Computed values

Q: What does PBEsol0 give for rhombohedral ordered PbTe0.25Se0.75 in R3m?
A: The calculated band gap E_g is 1.65 eV.

Task: estimate the DFT-HSE06 result for a (1 1 0)-oriented surface of cubic aluminum phosphide (15.6 Å film).
Answer: calculated band gap E_g 1.99 eV
In the lab, bulk AlP (F-43m) shows a band gap of 2.5 eV (0 K).